DFT results

Crystal & System & Theory & Remark & Shortest Al-S bond length between adsorbate and surface [Å] & Largest Δd(Al-C) on adsorption [Å] \\
\hline
AlMe3 adsorbed on GaAs(100)-(2×2), ending in As-S pairs & intact molecule, surface coverage 0.78 nm^-2 & r2SCAN+rVV10 & at best metastable, as a reacted form is lower in r2SCAN+rVV10 & 2.56 & 0.029 \\